At the r²SCAN+rVV10 level, a pair of oxygen atoms replacing neighboring selenium atoms on opposite faces of a free-standing 2H-phase WSe2 monolayer (remark: a lower bound, as the guest's own compounds aren't counted; not checked against measurements) shows a neutral dopant formation energy in W-rich conditions with O2(g) as the O reference of -5.37 eV and a neutral dopant formation energy in Se-rich conditions with O2(g) as the O reference of -3.75 eV.

According to rev-vdW-DF2, N on S's site beside N on S's site in the same plane in free-standing monolayer 2H-MoS2 (remark: not checked against measurements) has a formation energy in the neutral charge state with gas-phase N2 and α-S as references of 3.40 eV.

According to r²SCAN+rVV10, the V-for-W substitution in freestanding monolayer 2H-WS2 (remark: not checked against measurements) has an E_form (neutral) relative to body-centered cubic V and W of -0.05 eV.

According to rev-vdW-DF2, vanadium on B's site in free-standing monolayer h-BN (remark: depends on the cell's size; a lower bound, as the guest's own compounds aren't counted; not checked against measurements) has a ΔEf, neutral charge state, B-rich, V supplied by bcc V of 4.83 eV and a ΔEf, neutral charge state, N-rich, V supplied by bcc V of 2.28 eV.

At the r²SCAN+rVV10 level, substitutional defect Ag_Se in an unsupported 2H-MoSe2 sheet one monolayer thick (remark: not checked against measurements) shows a formation energy when neutral (from fcc Ag and solid Se) of 3.28 eV.

According to rev-vdW-DF2, substitutional defect Sc_Mo in an unsupported 2H-MoTe2 sheet one monolayer thick (remark: a lower bound, as the guest's own compounds aren't counted; not checked against measurements) has an E_form (neutral, Mo-rich, hcp Sc reservoir) of -0.48 eV and an E_form (neutral, Te-rich, hcp Sc reservoir) of -1.01 eV.